[RPBE//r2SCAN+rVV10] hydroxylated α-Al2O3(0001) surface (15.3 bridging OH nm⁻²), reaction Co(CO)3(NO) → Co(CO)2(NO)* + CO (neutral ligand's displacement), in-plane supercell area 1.37 nm² (remark: not checked against measurements): energy barrier measured from the adsorbed state = 1.56 eV, apparent barrier referenced to separated reactants = 1.90 eV, ΔE‡_rev (adsorbed products) = 0.58 eV, E_a,overall incl. desorption (largest energy increase from any state to a later one) = 1.90 eV
[optB88-vdW//rev-vdW-DF2] SiH2I adsorbed on Si-terminated MnP-type RhSi(011) (axes b < a < c) precovered with 4.4 CH2CHCH2 per nm², slab cell with a surface area of 1.58 nm² (remark: the same calculation in rev-vdW-DF2 missed its lab check on clean surfaces; the layer rearranges into a higher form than its reference, and a lower one may exist): reaction energy to form it from the gases SiH4, HI and H2 = -1.18 eV, change in adsorbate binding energy from the clean surface (positive = weakened, negative = strengthened) = 1.06 eV
[G0W0@ωB97X-D3(BJ)//ωB97X-D3(BJ)] gaseous GaHEt, name: ethylhydridogallium (remark: not checked against measurements): binding energy of occupied level 1 counted down from the HOMO, degenerate levels counted once = 7.4 eV, binding energy of occupied level 2 counted down from the HOMO, degenerate levels counted once = 9.7 eV, binding energy of occupied level 3 counted down from the HOMO, degenerate levels counted once = 10.3 eV, binding energy of occupied level 4 counted down from the HOMO, degenerate levels counted once = 12.7 eV, binding energy of occupied level 5 counted down from the HOMO, degenerate levels counted once = 13.0 eV, binding energy of occupied level 6 counted down from the HOMO, degenerate levels counted once = 13.6 eV
[LAK with a full core hole on r2SCAN geometries] a-In–Ga–Zn–O with cation ratio In:Ga:Zn = 2:1:3, O atom (neighbours In at 2.09 Å (which has 6 O), In at 2.13 Å (6 O), In at 2.28 Å (6 O), Zn at 2.32 Å (4 O)), defect-free quenched configuration #6, spectral broadening 1 eV, measured ZnO peak used as the energy calibration standard (remark: not checked against measurements; a learned potential made the glass): O K-edge absorption cross section at the 1st of 2 peaks = 0.98 Mb, absolute height of the 2nd of 2 peaks in the oxygen K-edge absorption spectrum = 0.75 Mb
[rev-vdW-DF2] Mo(110) with no preadsorbed species, band of the rock of CH3 bonded to C (mixed with the twist of CH2 bonded to C and Zn; the highest in wavenumber of 5 such; one mode per cell) at the reacting site after the step ZnEt2 → ZnEt* + Et*, 1.1 nm² per periodic cell (remark: such values missed their lab check in r2SCAN+rVV10; the product may have lower forms): harmonic normal-mode frequency = 1197 cm^-1
[rev-vdW-DF2] CH3CH2I(ads) → CH3CHI(ads) + H(ads) on MeCp-covered Ir(111) (1.9 MeCp/nm²), slab cell with a surface area of 1.61 nm² (remark: not checked against measurements): surface reaction energy ΔE, each adsorbate in its own cell = -0.16 eV
[r²SCAN] zinc-blende GaAs, pair made of O replacing As and Cu replacing Ga (OAs–CuGa), charge -1, C3v symmetry, atom: the defect's O, with 3 Ga as neighbours: on-site IFC along the stiffest principal axis (rest of the lattice fixed) = 8.84 eV/Å², middle eigenvalue of the on-site force-constant matrix with all other atoms held fixed = 8.83 eV/Å², minimum principal value of the onsite force-constant tensor Φ_ii (all other atoms clamped) = 3.77 eV/Å²
[RPBE//r2SCAN+rVV10] Ge(110), with one H on each top Ge atom, after adsorbing 2.9 HCl per nm², removal of one surface atom as GeHCl2(g), 1.36 nm² cell (remark: not checked against measurements; a rebuilt layer, which a real surface needn't reach; an upper bound): energy of removal at the most favourable site found, using surface ligands where any are needed = 1.90 eV
[binary-encounter-Bethe (BEB) theory on G0W0 levels//ωB97X-D3(BJ)] gaseous Sn(vinyl), name: vinyltin (remark: not checked against measurements): total electron-impact ionization cross section at 8 eV = 0.417 Å², total electron-impact ionization cross section at 10 eV = 1.20 Å², total electron-impact ionization cross section at 12 eV = 2.30 Å², total electron-impact ionization cross section at 15 eV = 3.85 Å², total electron-impact ionization cross section at 20 eV = 6.21 Å², total electron-impact ionization cross section at 30 eV = 8.98 Å²
[rev-vdW-DF2] β-Si3N4(0001) (NH2: 6.0 nm⁻², NH: 6.0 nm⁻²), band of the rock of CH3 bonded to N (mixed with the antisymmetric deformation of CH3 bonded to N; the highest in wavenumber of 3 such; one mode per cell) at the reacting site after the step N-Hf(NH2)(NMe2)2* + NH3 → N-Hf(NH2)2(NMe2)* + HNMe2 (earlier: Hf(NMe2)4 binds at N-H and loses NMe2 as HNMe2, then NH3 replaces the grafted group's NMe2 with NH2, releasing HNMe2), 1.5 nm² per periodic cell (remark: such values missed their lab check in r2SCAN+rVV10; the product may have lower forms): harmonic normal-mode frequency = 1225 cm^-1
[r2SCAN+rVV10 on rescaled rev-vdW-DF2 geometries] one C-for-Al substitution 2.9 Å deep in NiAl(100) with Al termination (remark: the same calculation in rev-vdW-DF2 missed its lab check on pure metals; metastable, as a structure with a displaced host atom lies lower; reference state: a host atom moved far off its site; reference state: metastable, as a structure with a displaced host atom lies lower): impurity segregation energy, E(this site) − E(same site type 5.7 Å deep) = -0.32 eV
[B3LYP-D4/C-PCM] the fourth transition state in the aqueous cleavage of the Si-N bond of Si(OH)3-NHSi(NH2)3 (a cluster model of silicon nitride) by water (helped by H3PO4), 3 further explicit waters, etchant at 1 mol/L, associative path; at this point: Si-N breaks and H transfer: Si–N_LG distance (LG: leaving group) = 2.361 Å, imaginary-mode frequency ν_i (magnitude) = 156 cm^-1
[ωB97M-V//ωB97X-D3(BJ)] gas-phase dissociation NbF5(SMe2) → NbF5 + Me2S (remark: not checked against measurements): BDE at 0 K = 0.90 eV
[PBEsol on HSE06 geometries] hexagonal BN, pair made of O replacing N and Al replacing B (ON–AlB), at the measured lattice, charge 0, spin 1/2, about Cs symmetry, nucleus: O with 2 B at 1.43 Å and 1 Al at 1.88 Å, part of the defect, 3.26 Å from the atom with the most spin: ¹⁷O hyperfine coupling (A_xx + A_yy + A_zz)/3 = -56.5 MHz, ¹⁷O anisotropic hfi parameter (A∥ − a)/2 = -6.06 MHz, eQV_zz/h at the ¹⁷O nucleus = -4.99 MHz, spin density integrated over the atom's Voronoi cell = 0.053 electrons
[PBEsol ΔSCF on r2SCAN+rVV10 geometries] clean GaN(10-10) slab, C atom (bonded to H, 2 C and Co; one of 5 alike) of intact adsorbed CoCp(CO)2, surface concentration Γ = 1.01 nm⁻² (remark: not checked against measurements): core-level C 1s binding-energy shift (relative to C bonded to H, 2 C and Co in gaseous CoCp(CO)2) = -0.82 eV
[HSE06+D3(BJ)] O vacancy near the interface of amorphous Al2O3 on monolayer MoS2, 2.6 Å into the amorphous Al2O3 from interface 2, total charge +1, reaction: H in the O vacancy → the vacancy + H on a nearby anion (remark: one path at one site in one model; not checked against measurements): forward activation energy = 2.00 eV, reverse reaction barrier = 0.68 eV, reaction energy ΔE_r (E_FS − E_IS) = 1.32 eV
[DD-RSH-CAM] triclinic ordered GeSe0.25S0.75 in P-1, Re replacing Ge (ReGe), ordered alloy, host site 2i (neighbors: 2 × S, 1 × Se, ⟨d⟩ = 2.48 Å): zero-phonon line (ZPL) for electron capture at q = 0 = 0.85 eV, reorganisation energy λ for electron capture by a centre of charge 0 = 0.20 eV, mean phonon energy ħω for electron capture at q = 0 = 26 meV, HR factor S, lower limit (e⁻ capture, charge state 0) = 7.9, classical nonradiative multiphonon (NMP) barrier for electron capture in charge state 0 = 0.52 eV, luminescence band maximum for radiative capture of an electron by the defect with charge 0 = 0.65 eV
[r2SCAN ΔSCF on r2SCAN+rVV10 geometries] pristine β-Ga2O3(010), F atom (in F3Si; bonded to Si; one of 2 alike) of reacted SiF4 (split into F3Si (on Ga and O) and F (on Ga)), surface concentration Γ = 0.73 nm⁻² (remark: not checked against measurements; the surface is metastable, as it has a lower form; other products may be lower): F 1s core-level shift (CLS) from the line of F bound to Si in gas-phase SiF4 = -1.20 eV, F 1s CLS in the initial-state approximation, relative to F bonded to Si in isolated SiF4 molecules = 0.04 eV, final-state effect on the F 1s core-electron binding energy shift from F bonded to Si in gaseous SiF4 = -1.24 eV
[harmonic transition-state theory on rev-vdW-DF2] the reaction Ti(N(CH3)2)2Cl2* → Ti(N(CH3)2)Cl2* + N(CH3)2* on Si-terminated C54-TiSi2(111) precovered with 7.3 CH3 per nm², 1.36 nm² cell (remark: this method missed its lab check on clean surfaces' barriers; the surface itself rearranges; the layer rearranges into a lower form than its reference; an adsorbed state may be short-lived; the layer has a lower arrangement that the search missed; counts from the reactant's rearranged layer; the top may be too high, as its layer is in a higher form than the reactant's; may include a further rebuilding of the surface; a lower path, on which other bonds change too, may exist; may be too fast, as any rise to the separated fragments isn't counted): log10 of the forward rate constant in s⁻¹ at 200 °C = -25.2, log10 of the forward rate constant in s⁻¹ at 300 °C = -19.2, log10 of the forward rate constant in s⁻¹ at 400 °C = -14.9
[ωB97M-V//r2SCAN+rVV10] α-AlF3(01-12) at its fivefold site, reaction Al(OH)2* + F* + H2O(g) → Al(OH)3* + HF(g) at a top Al atom (originally bonded to 5 F), 1.92 nm² cell (remark: not checked against measurements): reaction energy of the ligand's uptake = 0.43 eV
[r²SCAN] amorphous In-Ga oxide (In:Ga = 2:1), Ga atom (neighbours O at 1.88, 1.90, 1.95 and 2.18 Å; H at 1.68 Å; nearest metal In at 3.14 Å; 1.68 Å from the defect) at interstitial H (charge -1; as H on metal; nearest metals Ga at 1.7 Å, In at 1.9 Å, Ga at 3.0 Å, In at 3.2 Å and In at 3.4 Å) (remark: not checked against measurements; a learned potential made the glass; the structure isn't a minimum in HSE06; usually not the lowest form at this charge; without the cell's charged background, about 0.2 eV higher per unit of positive charge; with the core hole its sign may differ): initial-state Ga 1s core-level shift (CLS) from the mean Ga binding energy in the defect-free film = 0.05 eV, ΔE_B(Ga 1s, initial state) with respect to the same site in the defect-free cell = 0.03 eV
[r2SCAN-D4/SMD//B3LYP-D4] Si-Si bond cleavage in Si(OH)3-SiH(SiH3)2 (a cluster model of silicon) by HF2⁻ in aqueous solution, 3 added explicit waters, c(etchant) = 1 mol/L, along the associative path (remark: this method missed its lab check): activation free energy at 25 °C (largest rise from the reactants or any earlier minimum) = 44.9 kJ/mol, lg(k/s⁻¹) per bond from Eyring theory at 25 °C and c(etchant) = 1 mol/L = 4.9
[r²SCAN] MgZnO2 (Pmc21) with Cl replacing 3.12% of the O atoms, i.e. 1.3×10²¹ Cl atoms per cm³, ordered alloy, periodic array of neutral dopants, site beside 2 Mg and 2 Zn, at the undoped r2SCAN lattice, site symmetry m, no spin-orbit coupling (remark: not checked against measurements; another form is close in energy, and other methods may prefer it): Fermi energy measured from the bottom of the conduction band in the dopant-free host with as many added electrons and a uniform neutralizing background = 1.101 eV
[optB88-vdW//rev-vdW-DF2] reaction TaH2Cp2* → TaH2(Cp)* + (Cp)* on N-terminated ε-TaN(10-11) (remark: the same calculation in rev-vdW-DF2 missed its lab check; an adsorbate's ring lies on the surface, and has nearly left its metal): reaction barrier measured from the adsorbed reactant = 0.33 eV
[PBEsol on r2SCAN geometries] cubic RuSi in Pm-3m, dissolved Mn, chemical-potential range limited by precipitation of the pure elements or by vacancies forming spontaneously, without other compounds as competing phases (remark: not checked against measurements): Ru-rich equilibrium activation enthalpy of interstitial diffusion, with its most stable site as the zero of energy = 6.42 eV, Si-rich equilibrium activation enthalpy of interstitial diffusion, with its most stable site as the zero of energy = 7.35 eV
[GGA-PBEsol] monoclinic P21/c HfO2 with 6.25% cation-site Er doping and 1.56% of O sites vacant for charge compensation, in-plane cell vectors of the polar phase's (001) plane scaled by -2% biaxial strain, own orientation of lowest energy, one special quasi-random Hf30Er2O63 cell (remark: not checked against measurements): energy above the polar Pca2_1 film = -34.9 meV per formula unit
[transition-state theory with Eckart tunneling on PW6B95-D3(BJ)//ωB97X-D3(BJ)] the gas-phase protolysis Ni(CH2CHCH2)Cp + CH3SH → Ni(CH2CHCH2)(CH3S) + CpH (remark: the same calculation in ωB97M-V missed its lab check on rates; part of the path wasn't followed, so the barrier may be higher): log10 rate constant (cm3 molecule-1 s-1, 100 °C, high-P limit) = -23.5, log10 rate constant (cm3 molecule-1 s-1, 200 °C, high-P limit) = -21.6, log10 rate constant (cm3 molecule-1 s-1, 300 °C, high-P limit) = -20.4, log10 rate constant (cm3 molecule-1 s-1, 400 °C, high-P limit) = -19.4
[r²SCAN] W in Im-3m, K migration by the vacancy mechanism, on W's site, paired with a vacancy of W: Bader charge on K in the most stable configuration = 0.45 e, local magnetic moment on K in the most stable configuration = 0 Bohr magnetons, relaxation volume in the lowest-energy state = 0.7 Å3, minimum K-W distance in the ground state = 2.70 Å
[HSE] cubic ZnSe, Cr replacing Zn (CrZn), N↑ − N↓ equivalent to 4 μB at q = 0 and 5 μB at q = -1 (remark: such values missed their lab check): Franck–Condon shift d_FC in charge state 0, from the geometry of charge state -1 = 0.22 eV, HR factor, q = 0, starting at the q = -1 geometry = 15, ħΩ (charge 0, 0/-1 configuration coordinate) = 12 meV, Franck–Condon shift d_FC in charge state -1, from the geometry of charge state 0 = 0.22 eV, HR factor, q = -1, starting at the q = 0 geometry = 15, ħΩ (charge -1, 0/-1 configuration coordinate) = 13 meV
[ωB97M-V//ωB97X-D3(BJ)] gas-phase dissociative electron attachment e⁻ + SeMe(NHtBu) → SeMe⁻ + NHtBu (remark: not checked against measurements): thermochemical threshold at 0 K = 0.60 eV
[HSE] monoclinic ZrO2 in P21/c, pair made of the O vacancy and Ta replacing Zr (VO–TaZr), most favourable atomic arrangement for each defect charge (remark: the supercell may bias an open shell's anisotropy; its two charges lie on unlike sites or axes; not checked against measurements): (+1/0) charge transition level above the VBM at -1.5% hydrostatic volume change = 4.415 eV, (+1/0) charge transition level above the VBM at +1.5% hydrostatic volume change = 4.410 eV, defect level E(+1/0) − E_v, (001) biaxial strain of -2% = 4.538 eV, defect level E(+1/0) − E_v, (001) biaxial strain of +2% = 4.332 eV, (+1/0) charge transition level above the VBM at -1% strain under uniaxial stress along [100] = 4.431 eV, (+1/0) charge transition level above the VBM at +1% strain under uniaxial stress along [100] = 4.375 eV
[r²SCAN] Ga-Zn-O in the amorphous phase (Ga:Zn at. ratio 5:1), Ga atom (bonded to 4 O; 3.86 Å from the defect) at interstitial H (charge -1; as H on metal; nearest metals Ga at 1.6 Å, Zn at 2.0 Å, Ga at 3.1 Å, Zn at 3.1 Å and Zn at 3.2 Å) (remark: such values missed their lab check; a learned potential made the glass; usually not the lowest form at this charge; includes a lasting rearrangement of the glass): quadrupole interaction constant C_Q of the ⁷¹Ga nucleus = 22.7 MHz, electric field gradient asymmetry parameter = 0.74